First-principles data

A vacancy on the oxygen sublattice (V(O)) in beta-magnesium molybdate was studied in the study of a defect (r2SCAN, against HSE06's band edges), where its mid-gap formation energy of an O vacancy at the oxygen-poor limit equals 1.33 eV.
Within the study of a defect (r2SCAN, against HSE06's band edges), O vacancy in thortveitite-type Sc2Ge2O7 in C2/m is found to have a mid-gap formation energy of an O vacancy at the oxygen-poor limit of 0.18 eV.